DFT results

| formula | case | functional | remark | result |
|---|---|---|---|---|
| free-standing Hf0.5Zr0.5O2 slab (parent phase: polar orthorhombic Pca21, orientation: (011), cation layers: 12) | c as the polar axis, Hf layers alternating with Zr layers, 37 Å² surface cell with 1 H⁺ bound to the negative side and 1 OH⁻ to the positive side | one-shot HSE06 on r²SCAN+rVV10 orbitals and geometries | not checked against measurements; rough, as the bare film leaves this phase | formation energy per pair of surface charges from the clean film and H2O (negative when energetically favoured) -1.164 eV |
| a free-standing (011) film of 8 cation layers cut from polar orthorhombic (Pca21) ZrO2 | polar axis c, with 1 HF taken up on each face per 38 Å² cell | one-shot HSE06 on r²SCAN+rVV10 orbitals and geometries | not checked against measurements; includes the effect of the field from its faces' net charge; it may have no barrier to the lower form; rough, as the bare film leaves this phase; only metastable | adsorption energy per HF relative to the bare film (negative if favorable) -1.427 eV |
| free-standing HfO2 slab (parent phase: polar orthorhombic Pca21, orientation: (001), cation layers: 8) | polar axis [001], 2 H2O added to each side of the 26 Å² surface cell, positive and negative refer to the as-cut polarization | PBEsol on r²SCAN+rVV10 geometries | the same calculation in r2SCAN+rVV10 missed its lab check; the film left that phase as it relaxed, and what it became depends on the search; rough, as the bare film leaves this phase | adsorption energy per H2O relative to the bare film (negative if favorable) -1.379 eV |